First-principles data

At the DFT-PBEsol level, the F atom at the Σ3 twist boundary on the (110) plane of bcc Mo (one solute per 0.84 nm² of boundary area) (remark: only its sign in r2SCAN was checked against measurements) shows a solute-induced change in the work of separation per solute atom in the Rice-Wang model, lowest-energy site on either fracture surface (negative = embrittling) of -4.55 eV.
According to DFT (r2SCAN), Si at the Σ13 (320)[001] STGB in fcc Cu (one solute per 0.69 nm² of boundary area) (remark: only its sign was checked against measurements) has a Rice-Wang change in work of separation per solute atom, solute left in its as-cleaved position (negative if embrittling) of -0.03 eV and a Δ(2γ_int), solute left at its as-cleaved site of -0.01 J m-2.